Task: estimate the r2SCAN+rVV10 result for AuInMoS4 in P-1.
Answer: formation energy per atom -0.67 eV per atom